Computed values

At the LDA level, neutral antisite Au on the Pd sublattice ($\mathrm{Au_{Pd}}$) in Pd$_{2}$AuZn$_{3}$ (P4/mmm) (relative to the pure elements, supercell of 24 atoms) (remark: doubtful: it includes the strain energy of another functional's geometry) shows a ΔE$_{f}$ of 0.56 eV.
At the r²SCAN level, a neutral H interstitial ($\mathrm{H_{i}}$) in Rb$_{2}$MnF$_{5}$ (P4/mmm) (relative to the pure elements, supercell of 32 atoms) shows a ΔE$_{f}$ of 0.58 eV.
At the r2SCAN+SOC level, a neutral N-on-C antisite in Hf2Nb4CN5 (P3m1) (48-atom cell, from the pure elements) (remark: doubtful: it includes the strain energy of another functional's geometry) shows a ΔE$_{f}$ of -1.64 eV.
At the r²SCAN level, a neutral H interstitial ($\mathrm{H_{i}}$) in SrTcO$_{3}$ (Imma) (relative to the pure elements, supercell of 30 atoms) shows a ΔE$_{f}$ of 1.22 eV.
At the r²SCAN level, a neutral Ga vacancy (site 2 of 2) in VFe4Ga3 (I4/mmm) (32-atom cell, from the pure elements) (remark: doubtful: it relaxed to a cell whose proportions differ from the given one's by over 8%) shows a ΔE$_{f}$ of 1.40 eV.
At the PET-MAD-S 1.6+D3(BJ) (machine-learned potential) level, a neutral In vacancy ($\mathrm{V_{In}}$) (site 2 of 7) in In$_{7}$GaSe$_{7}$S (Pm) (relative to the pure elements, supercell of 32 atoms) shows a ΔE$_{f}$ of 2.59 eV.
According to PBEsol, neutral antisite Mn on the Fe sublattice ($\mathrm{Mn_{Fe}}$) (site 2 of 5) in MnFe$_{8}$Pt$_{2}$Pd (Pm) (relative to the pure elements, supercell of 24 atoms) (remark: not the ground state) has a ΔE$_{f}$ of 0.28 eV.
At the SOGGA level, a neutral S vacancy (next to 1 Cu, 1 Ga and 2 Mn) in CuMnGaS3 (P1) (36-atom cell, from the pure elements) (remark: doubtful: it includes the strain energy of another functional's geometry) shows a ΔE$_{f}$ of 3.11 eV.
According to r²SCAN, a neutral N vacancy (next to 3 Ti and 3 Zr) in HfZrTi2N4 (R-3m) (32-atom cell, from the pure elements) has a ΔE$_{f}$ of 3.28 eV.
According to N12, a neutral O vacancy ($\mathrm{V_{O}}$) (next to 1 Ta) in Sr$_{2}$TaO$_{4}$ (I4/mmm) (relative to the pure elements, supercell of 35 atoms) (remark: doubtful: it includes the strain energy of another functional's geometry) has a ΔE$_{f}$ of 5.41 eV.
At the r²SCAN level, a neutral In vacancy (10-fold site) in AgIn3 (Pm-3m) (24-atom cell, In-rich) (remark: doubtful) shows a ΔE$_{f}$ of 0.30 eV.
At the r²SCAN level, a neutral Np vacancy ($\mathrm{V_{Np}}$) in neptunium monosulfide (Pm-3m) (32-atom cell, Np-rich growth conditions) (remark: doubtful: it includes the strain energy of another functional's geometry) shows a ΔE$_{f}$ of -1.24 eV.
At the PET-MAD-S 1.6 (machine-learned potential) level, the neutral Si self-interstitial ($\mathrm{Si_{i}}$) in LaYAuSi$_{3}$ (Fmmm) (relative to the pure elements, supercell of 24 atoms) shows a ΔE$_{f}$ of 2.00 eV.
At the r2SCAN+SOC level, a neutral Sc vacancy ($\mathrm{V_{Sc}}$) in Sc$_{2}$Au$_{2}$Zn$_{3}$ (C2/m) (relative to the pure elements, supercell of 28 atoms) (remark: doubtful: it includes the strain energy of another functional's geometry) shows a ΔE$_{f}$ of 2.93 eV.
At the HSE06 level, a neutral N vacancy ($\mathrm{V_{N}}$) (next to 4 Ge) in HfGe$_{5}$N$_{8}$ (R-3m) (relative to the pure elements, supercell of 28 atoms) (remark: doubtful: it includes the strain energy of another functional's geometry) shows a ΔE$_{f}$ of 3.04 eV.
At the PET-OMat-S (machine-learned potential) level, neutral antisite Ti on the Zr sublattice ($\mathrm{Ti_{Zr}}$) in a sheet of Zr$_{2}$TiTe$_{6}$ (relative to the pure elements, supercell of 27 atoms) shows a ΔE$_{f}$ of 0.61 eV.